DFT results

optB88-vdW//rev-vdW-DF2 gives the reaction HBr* → Br* + H* on Si-terminated tetragonal WSi2(112) (remark: not checked against measurements) a reaction energy (each species adsorbed separately) of -1.90 eV.
r2SCAN predicts that a Ga atom (neighbours O at 1.78, 1.81, 1.86 and 1.91 Å; nearest metal Zn at 2.83 Å; 2.56 Å from the defect) at an O vacancy (charge +2; the missing O was bonded to 2 In and 2 Ga; nearest metals Ga at 2.3 Å, In at 2.3 Å, Ga at 2.6 Å, In at 2.6 Å and In at 3.4 Å) in amorphous In-Ga-Zn-O (In:Ga:Zn = 4:2:3) (remark: not checked against measurements; a learned potential made the glass; without the cell's charged background, about 0.2 eV higher per unit of positive charge; with the core hole its sign may differ) has an initial-state Ga 1s binding-energy shift (relative to its element's mean in the defect-free film) of 0.38 eV and an initial-state Ga 1s binding-energy shift (relative to the same atom without the defect) of 0.38 eV.
r²SCAN+rVV10 predicts that monoclinic (P21/c) HfO2 with V on 6.25% of the cation sites and N on 3.12% of the anion sites (stress-free, one quasi-random Hf30V2O62N2 cell) has a mean Born effective charge of V of 4.45 e, a mean Born effective charge of Hf of 5.19 e, a mean Born effective charge of O of -2.59 e and a mean Born effective charge of N of -2.07 e.
ωB97M-V//PBE0-D3(BJ) in PySCF predicts that the gas-phase reaction Li(NEtMe) → LiH + MeN=CHMe (remark: not checked against measurements) has a reaction enthalpy at 298 K of 129.3 kJ/mol.
r²SCAN + T-matrix and Boltzmann transport predicts that Y on Ga's site in zinc-blende GaP (F-43m) (neutral) (remark: this method missed its lab check) has a lattice thermal conductivity at 300 K (1e17 defects/cm³) of 102 W/(m K), a lattice thermal conductivity at 300 K (1e18 defects/cm³) of 89.9 W/(m K), a lattice thermal conductivity at 300 K (1e19 defects/cm³) of 62.5 W/(m K), a lattice thermal conductivity at 300 K (1e20 defects/cm³) of 33.3 W/(m K) and a lattice thermal conductivity at 300 K (1e21 defects/cm³) of 14.3 W/(m K).
r²SCAN+rVV10 predicts that a Cl atom (bonded to Al of the surface) of reacted SiHCl3 (split into Cl2H2OSi (with OH from the slab, with no bond to the surface) and Cl (on Al)) on non-crystalline Al2O3 carrying 7.2 OH per nm² of surface (coverage 0.90 per nm²) (remark: one small patch, and a learned potential made the glass; the surface is metastable, as it has a lower form; other products may be lower) has a bond length Cl-Al (to the surface) of 2.16 Å and a height above the adsorbate-free surface's top heavy atom of 0.3 Å.
rev-vdW-DF2 gives Co(CH3CH(CH2)NC(CH3)NCH(CH3)CH3)(iPr-amd) adsorbed on Co/Si-terminated CoSi(100) (iPr-amd: N,N'-diisopropylacetamidinate) a longest C-C bond length within the adsorbate of 1.55 Å, a longest C-N bond length within the adsorbate of 1.52 Å and a longest Co-N bond length within the adsorbate of 1.97 Å.
HSE06 on r²SCAN geometries predicts that a Ga atom (bonded to 5 O at 1.86 to 1.98 Å) in a-InGaZnO4 model prepared by cooling at 3 K/ps (defect-free, quenched sample 3) (remark: such values missed their lab check; a learned potential made the glass) has a quadrupole coupling C_Q of ⁷¹Ga of 18.7 MHz.
r²SCAN+rVV10 gives one Cr atom on free-standing monolayer 1H-MoS2 with Nb in place of one Mo (where it lands) (remark: this method missed its lab check) a distance from the sheet's mid-plane of 2.98 Å.
PBEsol on r²SCAN+rVV10 geometries predicts that a substrate-free GeO2 film (tetragonal rutile, P42/mnm) with (110) orientation and 4 layers of cations (2×1 cell, with 5 H2O taken up on each face per 36 Å² cell) (remark: not checked against measurements; some molecules are loosely bound and turn easily; sensitive to the arrangement of H) has a magnitude of the difference between its faces' vacuum levels of 0.00 eV.
r²SCAN on r²SCAN+rVV10 geometries predicts that the reaction P=O + H2O → P(OH)-OH of one molecule with one P=O bond in borophosphosilicate glass with three B and two P to 14 Si (modelled as Si28B6P4O75) (at one 1.46 Å bond picked for a low transition state, with the attacked P bonded to 4 O, and the double bond's O to 1 P) (remark: barely checked against measurements; the glass is a bond-switching model; other bonds change too; probably about 0.2 eV too low, to judge by coupled cluster on molecules; a higher saddle may lie on the way) has a transition-state energy (relative to the free gas and the empty glass) of 0.55 eV and an activation barrier (from the molecule's lowest state beside the bond) of 0.55 eV.
LAK on r²SCAN geometries gives an O atom (bonded to 3 In at 2.03 to 2.22 Å) in amorphous In2O3 (defect-free, quenched sample 1) (remark: such values missed their lab check; a learned potential made the glass) a quadrupole coupling C_Q of ¹⁷O of 2.13 MHz.
transition-state theory on ωB97M-V//r²SCAN+rVV10 gives the reaction AcOH → C2H4O2* (in which the surface's Si-Si bond parts; AcOH = acetic acid) on Si(100) (2×1) reconstructed surface with every dimer atom capped by one H (1.18 nm² cell, gas at 10 Pa) (remark: r2SCAN+rVV10 missed its lab check on sticking probabilities; with estimated vibrations) a log10 of the net rate per site in s⁻¹, ignoring competing reactions (150 °C) of -15.3, a log10 of the net rate per site in s⁻¹, ignoring competing reactions (250 °C) of -12.3, a log10 of the net rate per site in s⁻¹, ignoring competing reactions (350 °C) of -10.3 and a log10 of the net rate per site in s⁻¹, ignoring competing reactions (450 °C) of -8.8.
r²SCAN+rVV10 predicts that the reaction O-H* + HfCp2Me2 → O-Hf(C5H5)2Me* + CH4 (HfCp2Me2 = bis(cyclopentadienyl)dimethylhafnium) at a full inhibitor layer of acetic acid (bound by AcOH + OH* → C2H3O2* + H2O; 3.4 per nm²) on non-crystalline SiO2 with 4.1 surface OH groups per square nanometer (1.45 nm² cell) (remark: not checked against measurements; a spectator ligand has slipped on or left its metal; one patch of a glass that a learned potential made; the slab has a lower form) has a reaction energy (from the separated reactants to the adsorbed products) of -0.70 eV and a reaction energy (from the separated reactants to the separated products) of -0.54 eV.
binary-encounter-Bethe (BEB) theory on Hartree-Fock orbitals with an ωB97M-V threshold predicts that gaseous SiH2Br2 (name: dibromosilane) (remark: not checked against measurements) has a total electron-impact ionization cross section at 12 eV of 0.243 Å², a total electron-impact ionization cross section at 15 eV of 1.87 Å², a total electron-impact ionization cross section at 20 eV of 4.91 Å², a total electron-impact ionization cross section at 30 eV of 8.63 Å², a total electron-impact ionization cross section at 50 eV of 11.2 Å² and a total electron-impact ionization cross section at 70 eV of 11.3 Å².
r²SCAN+rVV10 gives a free-standing wurtzite (P6_3mc) ZnO(10-10) slab with 6 cation layers (2×1 cell, bare) (remark: not checked against measurements; the k-mesh can miss a band edge) an electron affinity (from the bulk band edge, mean of both faces) of 5.06 eV.
CCSD(T)//ωB97X-D3(BJ) gives gaseous GaMe2(GeH3) (name: (germyl)dimethylgallium) (remark: not checked against measurements) a vertical ionization energy of 9.14 eV, an adiabatic ionization energy of 8.22 eV, an adiabatic electron affinity of 0.47 eV and an anion vertical detachment energy of 1.25 eV.
HSE06-D3(BJ)//r²SCAN+rVV10 with a CCSD(T) cluster correction predicts that the etch step (*Si)SiF3 + HF(g) → *SiH + SiF4(g) (HF breaking the last Si-Si back bond; once the site has reacted with 2 HF) on H-covered Si0.5Ge0.5(100) surface (2×1, 1 H on each dimer atom) (at the Si that starts bonded to F at 1.58, F at 1.59, F at 1.59 and Si at 2.33 Å, whose 2.33 Å bond breaks, 1.22 nm² cell) (remark: r2SCAN+rVV10 missed its lab check on barriers; one random arrangement of the alloy) has an activation barrier (from the adsorbed state) of 1.78 eV and a transition-state energy (relative to the separated reactants) of 1.57 eV.
PBE0-D3(BJ)//ωB97X-D3(BJ) predicts that the gas-phase dissociation Ni(MeCp)(allyl) → Ni(allyl) + MeCp (remark: not checked against measurements) has a bond dissociation energy at 0 K of 3.68 eV.
r2SCAN gives an In atom (neighbours O at 2.13, 2.15, 2.17, 2.18, 2.19 and 2.22 Å; nearest metal Zn at 2.86 Å; 4.42 Å from the defect) at interstitial H (charge 0; as H on metal; nearest metals Zn at 1.8 Å, In at 2.0 Å, Zn at 2.8 Å, Zn at 2.9 Å and Zn at 3.0 Å) in a-In-Zn-O (cation ratio In:Zn = 1:5) (remark: a learned potential made the glass; the structure isn't a minimum in HSE06; this form is never the stable one in HSE06) a net s spin on the atom (in its PAW sphere) of -0.001 electrons, a net p spin on the atom (in its PAW sphere) of 0.000 electrons and a net d spin on the atom (in its PAW sphere) of 0.001 electrons.
PBEsol on HSE06 geometries predicts that a substitutional iron impurity at the silicon site in 4H-silicon carbide (P6_3mc) (4H polytype, charge -2, spin 2, on the hexagonal site of Si, about Cs symmetry, nucleus: Si with 4 C at 1.82 to 1.91 Å, 3.07 Å from the atom with the most spin, mean of 3 alike) (remark: sensitive to the k-mesh) has a net spin on the atom (in its Voronoi cell) of 0.029 electrons.
r2SCAN gives a free-standing 2.28 nm thick (001) film of TaP (I41md) (16 atomic layers, unlike faces with the top one Ta-terminated) (remark: magnetic here, unlike the bulk, perhaps spuriously) a relaxed interlayer spacing (layers 1 and 2 from the top) of 0.764 Å, a relaxed interlayer spacing (layers 2 and 3 from the top) of 1.934 Å and a relaxed interlayer spacing (layers 3 and 4 from the top) of 0.956 Å.
r2SCAN predicts that an In atom (bonded to 5 O; 2.59 Å from the defect) at interstitial H (charge +1; as a hydroxyl; nearest metals In at 2.6 Å, In at 2.6 Å, Ga at 2.8 Å, In at 2.8 Å and In at 3.2 Å) in amorphous In-Ga oxide (In:Ga = 3:1) (remark: such values missed their lab check, which had only other elements; a learned potential made the glass; includes a lasting rearrangement of the glass) has a quadrupole coupling C_Q of ¹¹⁵In of -113 MHz and a field-gradient asymmetry η of 0.32.
B3LYP-D4/C-PCM with no outer waters gives aqueous [Co(C5H7O2)(OH)(H2O)2] (trigonal bipyramidal, quartet, ligand bound by 2 carbonyl O; ligand, in any protonation state: acetylacetonate) a O-H bond length of the most positive H of 0.971 Å, a zero-point energy of 452.1 kJ/mol and a coordination number of Co of 5.